- tetragonal SrTiO3 [I4/mcm], Os on Ti's site, charge +3, spin 1/2, about C1 symmetry: HSE (remark: some of the distortion may be the host's own) summed spin population Σρ(O) 0.39 electrons, summed spin population Σρ(Os) 0.59 electrons, summed spin population Σρ(Sr) 0.01 electrons, summed spin population Σρ(Ti) 0.01 electrons
- cubic Y<sub>2</sub>O<sub>3</sub> [Ia-3], Zr<sub>Y</sub>–Vac<sub>O</sub> center, charge 0, spin 1/2, on the Y site with 6 O at a mean 2.28 Å, about C1 symmetry: HSE summed spin population Σρ(O) 0.32 electrons, summed spin population Σρ(Y) 0.49 electrons, summed spin population Σρ(Zr) 0.19 electrons
- rutile TiO<sub>2</sub> [P4<sub>2</sub>/mnm], point defect Rh<sub>Ti</sub>, charge +1, spin 1, about Cs symmetry: r²SCAN on HSE06 geometries summed spin population Σρ(O) 1.01 electrons, summed spin population Σρ(Rh) 1.02 electrons, summed spin population Σρ(Ti) -0.03 electrons
- monoclinic ZrO<sub>2</sub> [P2<sub>1</sub>/c], point defect Te<sub>O</sub>, charge +1, spin 1/2, on the O site with 3 Zr at a mean 2.09 Å, about C1 symmetry: r²SCAN on HSE06 geometries (remark: this charge is never the stable one) summed spin population Σρ(O) 0.42 electrons, summed spin population Σρ(Te) 0.43 electrons, summed spin population Σρ(Zr) 0.15 electrons
- alpha-quartz SiO<sub>2</sub> [P3<sub>2</sub>21], S<sub>O</sub>–Zr<sub>Si</sub> center, charge +3, spin 1/2, about C1 symmetry: PBEsol on HSE06 geometries summed spin population Σρ(O) 0.32 electrons, summed spin population Σρ(S) 0.67 electrons, summed spin population Σρ(Si) 0.01 electrons, summed spin population Σρ(Zr) 0.00 electrons
- tetragonal rutile SnO<sub>2</sub>, point defect W<sub>Sn</sub>, charge +1, spin 1/2, about D2h symmetry: r²SCAN on HSE06 geometries (remark: sensitive to the k-mesh) summed spin population Σρ(O) 0.19 electrons, summed spin population Σρ(Sn) 0.08 electrons, summed spin population Σρ(W) 0.73 electrons
- ZnO, point defect Pd<sub>Zn</sub>, charge +2, spin 1, about C3v symmetry: HSE summed spin population Σρ(O) 1.03 electrons, summed spin population Σρ(Pd) 0.93 electrons, summed spin population Σρ(Zn) 0.04 electrons